DFT results

Compound; System; Functional; Remark; Heaped or upright minus flat-lying energy difference [eV]
3-atom Nb cluster on the Cu(100) surface; without surface reaction; RPBE; the same calculation in r2SCAN+rVV10 missed its lab check; 1.75
4-atom Fe cluster on bare β-Si3N4(0001); without surface reaction; r2SCAN+rVV10; "this method missed its lab check; an atom lies within the surface; the surface is metastable, as it has a lower form"; -0.17
5-atom Ti cluster on the Ag(111) surface; without surface reaction; DFT (PBEsol); the same calculation in r2SCAN+rVV10 missed its lab check; -0.20
Au_6 on OH-covered monoclinic HfO2(-111) (terminal OH: 2.3 nm⁻², bridging OH: 2.3 nm⁻²); without surface reaction; r2SCAN+rVV10; "this method missed its lab check; rests on an intact structure that is metastable against reacting with the surface; the flat form isn't level"; 0.13
iron cluster containing 3 atoms on alpha-cristobalite SiO2(101), single silanol density 4.9 per nm²; without surface reaction; r2SCAN+rVV10; "this method missed its lab check; may include a change of the surface itself; rests on an intact structure that is metastable against reacting with the surface"; -0.02
6-atom Pd cluster on the Al(111) surface; without surface reaction; r2SCAN+rVV10; "this method missed its lab check; a larger cell may hold a lower, longer shape; rests on an intact structure that is metastable against reacting with the surface"; 1.46
Ir_5 cluster on the clean m-ZrO2(-111) surface; without surface reaction; r2SCAN+rVV10; "this method missed its lab check; the flat form isn't level"; -0.54
a 6-atom Zn cluster on hydroxylated α-Al2O3(0001), with 15.3 bridging OH per nm²; unreacted with the surface; rev-vdW-DF2; "the same calculation in r2SCAN+rVV10 missed its lab check; the flat form isn't level"; -0.10
Sb_4 on single-layer MoTe2; without surface reaction; rev-vdW-DF2; the same calculation in r2SCAN+rVV10 missed its lab check; -1.61
Bi_3 supported on non-terminated Ge(100) with a p(2×2) buckled-dimer structure; without surface reaction; DFT (PBEsol); "the same calculation in r2SCAN+rVV10 missed its lab check; may include a change of the surface itself"; 0.58